Computed values

| crystal | symmetry | system | method | change of the cell's net moment with one B atom added [μB] |
|---|---|---|---|---|
| Pd<sub>5</sub>AuGe | P4/mmm | B at an interstitial site (B<sub>i</sub>) | DFT (r2SCAN) | 0.00 |